First-principles data

Ga3Al2N2As3 (R3m) (on the lattice of Ga3Al2N2P3) was studied in PBEsol (remark: without LO-TO splitting), where its highest zone-center phonon equals 721 cm⁻¹.

CaAu2GeS4 (I222) was studied in PET-OMat-S (machine-learned potential), where its formation energy equals -0.67 eV per atom.

Zn2HfSnO6 (P2_1/c) was studied in PBEsol, where its electron effective mass equals 0.27 electron masses.

Within r2SCAN+rVV10, CuInSn (P6_3mc) is found to have a formation energy of 0.05 eV per atom.